Calculated properties

- Mg₂Al₂Se₅ (P3̄m1), point defect Sc_Mg, at the chemical potential limit most favorable to the defect: r2SCAN+rVV10 with HSE06 band edges E_form at the VBM (q = +1) -1.60 eV